{"compound": "Ca₃SiO₄Br₂", "space_group": "P-1, no. 2", "method": "r²SCAN", "distance to the next valence band [eV]": 0.01}